formula	space group	system	functional	remark	result
Ac2Lu2Te5S	Cm	-1.6% biaxial strain in the (010) plane	r2SCAN+D3(BJ)-ATM+SOC	-	theoretical band gap Eg 0.20 eV
GaAlP2	R-3m	ε_biax = +3% in the (0001) plane, all other strains zero	GGA-PBEsol	-	minimum optical phonon frequency ω_min at the Γ point (imaginary modes negative) 59.83 cm⁻¹
In3Ga3P5Bi	Cm	-	r²SCAN	-	largest normal-mode wavenumber at the simulation cell's Brillouin-zone center 349.3 cm⁻¹
Be2HgZnTe4	P3m1	-	HSE	-	E_form -0.39 eV per atom
Ta2W2MoN5	P3m1	-	GGA-PBEsol	-	resistivity ρ at 300 K 45.1 μΩ-cm
Ta6Cd3Ag	Amm2	-	HSEsol+SOC	-	DOS near EF (about ±0.2 eV) 0.381 states/eV per atom
Nb2Si3C5	P3m1	-	MACE-MPA-0 (machine-learned potential)	-	minimum optical phonon frequency ω_min at the Γ point (imaginary modes negative) 71.33 cm⁻¹
RbMgTlF4	I4mm	(001) biaxial strain, ε = -1.2%	GGA-PBEsol	without LO-TO splitting	ω_max(Γ) 469 cm⁻¹